Computed values

LAK on r2SCAN geometries predicts that an O atom (bonded to 3 In and 1 Zn; 3.81 Å from the defect) at interstitial H (charge +1; as a hydroxyl; nearest metals Zn at 2.4 Å, In at 2.6 Å, In at 2.7 Å, Ga at 2.9 Å and In at 3.4 Å) in InGaZnO4 (amorphous, low density, 5.53 g/cm³) (remark: such values missed their lab check; a learned potential made the glass; includes a lasting rearrangement of the glass) has a C_Q (e²qQ/h) of ¹⁷O of -2.97 MHz.